Computed values

IrRhTa6 (Pm-3) | PBEsol | ΔH_f: -0.40 eV atom⁻¹
Cd3Hg2Se4Te (R3m) | r2SCAN | compression modulus: 48 GPa